Calculated properties

At the DFT (r2SCAN) level, Y3Sc4N7 [C2/m] shows an a-axis lattice constant of 14.48 Å, a unit-cell edge length b of 3.303 Å, a cell length c of 8.120 Å and a lattice angle β of the conventional cell of 112.1 degrees. At the DFT (PBEsol) level, the (001) surface plane of scheelite LaNbO₄ (8.6 Å film) shows a surface formation energy of 0.73 J/m². At the DFT (PBEsol) level, Li₃Al₂GaO₆ [#12] shows an orientationally averaged electronic relative permittivity εr,∞ of 3.778. At the DFT (PBE) level, a neutral B interstitial in Mo3B2 [P4/mbm] (30-atom cell) shows a maximum atomic displacement in the host lattice of 0.378 Å. At the CHGNet 0.3.0 (machine-learned potential) level, the (110) surface plane of FeNiB₂ [#38] (6.2 Å film) shows a surface formation energy of 1.13 J/m². According to DFT (PBEsol), the (100) surface plane of Ni₂GaAs [#31] (6.9 Å film) has a N(E) within ~0.2 eV of EF of 0.541 states/eV per atom. At the DFT (PBE) level, In₄ScAlN₆ [#8] shows a formation energy from the elements of -0.38 eV/atom. At the DFT (LDA) level, a nanosheet of TaMoS₂Se₂ [#8] (1 layer) (remark: doubtful) shows a work function φ of 5.92 eV.